Calculated properties

HSE run on Ba2SrSi3O9 (R-3m) finished: volume = 11.4 Å³/atom
DFT-LDA run on Rh2In2Sn (10-10) (P-3m1), 11.5 Å film finished: work function = 4.74 eV